According to TM, Cu4AuSb (F-43m) has a mean atomic volume of 13.9 Å³ per atom.